We ran DFT-r2SCAN on Y3O4Br (Cmcm) and found that its volumetric mass density is 4.93 g/cc, its formation energy ΔE<sub>cp</sub> relative to the most competing phases is 0 meV per atom and its atomisation energy per atom is 6.76 eV per atom.
When Cd<sub>7</sub>S<sub>8</sub>Se<sub>8</sub>SnZn<sub>8</sub> (P1, no. 1) is calculated with DFT-r2SCAN, the volumetric mass density is 4.97 g/cc, the formation energy ΔE<sub>cp</sub> relative to the most competing phases is 114 meV per atom and the atomisation energy per atom is 2.81 eV per atom.
We ran r2SCAN+rVV10 on MgO<sub>2</sub>Zn (R-3m, no. 166) and found that its volumetric mass density is 5.36 g/cc, its formation energy ΔE<sub>cp</sub> relative to the most competing phases is 38 meV per atom and its atomisation energy per atom is 4.61 eV per atom.
When GeLuTa (P4/nmm, no. 129) is calculated with DFT-r2SCAN, the volumetric mass density is 11.83 g/cc, the formation energy ΔE<sub>cp</sub> relative to the most competing phases is -12 meV per atom, the atomisation energy per atom is 6.05 eV per atom and the density of states at the Fermi energy is 0.36 per eV per atom.
We ran DFT-r2SCAN on Pt2Ag3 (R-3m) and found that its volumetric mass density is 14.65 g/cc, its formation energy ΔE<sub>cp</sub> relative to the most competing phases is 1 meV per atom, its atomisation energy per atom is 4.06 eV per atom and its density of states at the Fermi energy is 0.37 per eV per atom.
In the lab, NiS (R3m) shows a density of 5.5 g/cm³ (millerite, specific gravity) and a cohesive energy of 4.12 eV per atom (millerite). When millerite (nickel sulphide) is calculated with DFT-r2SCAN, the volumetric mass density is 5.40 g/cc, the formation energy ΔE<sub>cp</sub> relative to the most competing phases is 36 meV per atom, the atomisation energy per atom is 4.24 eV per atom and the density of states at the Fermi energy is 0.33 per eV per atom.
When Al<sub>72</sub>HgLa<sub>23</sub> (P-6m2, no. 187) is calculated with DFT-PBEsol, the volumetric mass density is 4.28 g/cc, the formation energy ΔE<sub>cp</sub> relative to the most competing phases is 27 meV per atom and the density of states at the Fermi energy is 0.40 per eV per atom.
We ran r2SCAN+rVV10 on Na<sub>2</sub>S<sub>2</sub>Zn (Ibam, no. 72) and found that its volumetric mass density is 2.86 g/cc, its formation energy ΔE<sub>cp</sub> relative to the most competing phases is 15 meV per atom and its atomisation energy per atom is 3.19 eV per atom.
When CdMgSe<sub>2</sub> (Pna2<sub>1</sub>, no. 33) is calculated with DFT-r2SCAN, the volumetric mass density is 4.44 g/cc, the formation energy ΔE<sub>cp</sub> relative to the most competing phases is 2 meV per atom and the atomisation energy per atom is 3.08 eV per atom.
We ran DFT-r2SCAN on Hf<sub>2</sub>HgMo (P4/mmm, no. 123) and found that its volumetric mass density is 13.83 g/cc, its formation energy ΔE<sub>cp</sub> relative to the most competing phases is -29 meV per atom, its atomisation energy per atom is 4.89 eV per atom and its density of states at the Fermi energy is 0.60 per eV per atom.
We ran r2SCAN+rVV10 on CdSSe<sub>4</sub>Zn<sub>4</sub> (Imm2, no. 44) and found that its volumetric mass density is 5.24 g/cc, its formation energy ΔE<sub>cp</sub> relative to the most competing phases is 13 meV per atom and its atomisation energy per atom is 3.02 eV per atom.
When dicalcium germanide (Ca<sub>2</sub>Ge) (Pnma, no. 62) is calculated with DFT-r2SCAN, the volumetric mass density is 3.04 g/cc, the formation energy ΔE<sub>cp</sub> relative to the most competing phases is -74 meV per atom and the atomisation energy per atom is 3.41 eV per atom.
When GaInSSe (P-3m1, no. 164) is calculated with r2SCAN+rVV10, the volumetric mass density is 4.81 g/cc, the formation energy ΔE<sub>cp</sub> relative to the most competing phases is 41 meV per atom and the atomisation energy per atom is 3.54 eV per atom.
When Li2Ni3MnO6 (C2) is calculated with r2SCAN+U, the volumetric mass density is 5.38 g/cc and the formation energy ΔE<sub>cp</sub> relative to the most competing phases is 14 meV per atom.
We ran DFT-r2SCAN on orthorhombic calcium hafnium oxide and found that its volumetric mass density is 6.97 g/cc, its formation energy ΔE<sub>cp</sub> relative to the most competing phases is -38 meV per atom and its atomisation energy per atom is 7.05 eV per atom.
We ran r2SCAN+rVV10 on BCo<sub>3</sub>LuNi (P6/mmm, no. 191) and found that its volumetric mass density is 9.93 g/cc, its formation energy ΔE<sub>cp</sub> relative to the most competing phases is 89 meV per atom, its atomisation energy per atom is 5.39 eV per atom and its density of states at the Fermi energy is 0.72 per eV per atom.
When Pd32N (Pm-3m) (no spin) is calculated with DFT-r2SCAN, the volumetric mass density is 11.67 g/cc, the atomisation energy per atom is 4.07 eV per atom and the density of states at the Fermi energy is 1.78 per eV per atom.
We ran DFT-r2SCAN on Ca6Pt2N (P21/c) and found that its volumetric mass density is 4.63 g/cc, its formation energy ΔE<sub>cp</sub> relative to the most competing phases is 23 meV per atom, its atomisation energy per atom is 4.00 eV per atom and its density of states at the Fermi energy is 0.45 per eV per atom.
When W23ReN48 (C222) is calculated with DFT-r2SCAN, the volumetric mass density is 5.66 g/cc, the formation energy ΔE<sub>cp</sub> relative to the most competing phases is 176 meV per atom, the atomisation energy per atom is 6.12 eV per atom and the density of states at the Fermi energy is 0.09 per eV per atom.
We ran DFT-r2SCAN on In3AlP4 (I-42m) and found that its volumetric mass density is 4.23 g/cc, its formation energy ΔE<sub>cp</sub> relative to the most competing phases is 3 meV per atom and its atomisation energy per atom is 3.51 eV per atom.
When CuS2Tl (I-42d) is measured, the density is 6.32 g/cm³ (chalcopyrite). When chalcopyrite CuS<sub>2</sub>Tl is calculated with r2SCANh, the volumetric mass density is 6.24 g/cc and the formation energy ΔE<sub>cp</sub> relative to the most competing phases is -21 meV per atom.
When half-Heusler PdSnTi is calculated with r2SCAN+rVV10, the volumetric mass density is 7.80 g/cc, the formation energy ΔE<sub>cp</sub> relative to the most competing phases is -83 meV per atom and the atomisation energy per atom is 4.92 eV per atom.
We ran DFT-r2SCAN on aluminium arsenite (AlAsO<sub>3</sub>) (R-3, no. 148) and found that its volumetric mass density is 3.81 g/cc, its formation energy ΔE<sub>cp</sub> relative to the most competing phases is -2 meV per atom and its atomisation energy per atom is 5.29 eV per atom.
When O<sub>64</sub>TaV<sub>15</sub>Zn<sub>24</sub> (Cm, no. 8) is calculated with DFT-r2SCAN, the volumetric mass density is 5.07 g/cc, the formation energy ΔE<sub>cp</sub> relative to the most competing phases is 7 meV per atom and the atomisation energy per atom is 5.00 eV per atom.
We ran DFT-r2SCAN on InLi<sub>2</sub>Rh (F-43m, no. 216) and found that its volumetric mass density is 6.26 g/cc, its formation energy ΔE<sub>cp</sub> relative to the most competing phases is -28 meV per atom, its atomisation energy per atom is 3.15 eV per atom and its density of states at the Fermi energy is 0.33 per eV per atom.
We ran DFT-r2SCAN on Cs2SrBr4 (I4/mmm) and found that its volumetric mass density is 3.49 g/cc, its formation energy ΔE<sub>cp</sub> relative to the most competing phases is 23 meV per atom and its atomisation energy per atom is 3.41 eV per atom.
We ran DFT-r2SCAN on Fe<sub>11</sub>Pt<sub>5</sub> (P4/mmm, no. 123) and found that its volumetric mass density is 12.39 g/cc, its formation energy ΔE<sub>cp</sub> relative to the most competing phases is 41 meV per atom, its atomisation energy per atom is 5.18 eV per atom and its density of states at the Fermi energy is 0.64 per eV per atom.
When Ge<sub>2</sub>O<sub>7</sub>Pb<sub>2</sub>Rb<sub>2</sub> (P-3m1, no. 164) is calculated with r2SCAN+rVV10, the volumetric mass density is 5.94 g/cc, the formation energy ΔE<sub>cp</sub> relative to the most competing phases is -48 meV per atom and the atomisation energy per atom is 4.56 eV per atom.
When Cd8Si8Sb15N (C2) is calculated with HSEsol, the volumetric mass density is 5.55 g/cc and the formation energy ΔE<sub>cp</sub> relative to the most competing phases is 149 meV per atom.
We ran r2SCAN+rVV10 on BiSTe (C2/m, no. 12) and found that its volumetric mass density is 6.71 g/cc, its formation energy ΔE<sub>cp</sub> relative to the most competing phases is 53 meV per atom and its atomisation energy per atom is 2.99 eV per atom.
We ran DFT-r2SCAN on Hf6Co7Al16 (Fm-3m) and found that its volumetric mass density is 7.50 g/cc, its formation energy ΔE<sub>cp</sub> relative to the most competing phases is -9 meV per atom, its atomisation energy per atom is 4.97 eV per atom and its density of states at the Fermi energy is 0.56 per eV per atom.
We ran DFT-r2SCAN on BeMgP<sub>4</sub>Sn<sub>2</sub> (I-4, no. 82) and found that its volumetric mass density is 3.67 g/cc, its formation energy ΔE<sub>cp</sub> relative to the most competing phases is 29 meV per atom and its atomisation energy per atom is 3.52 eV per atom.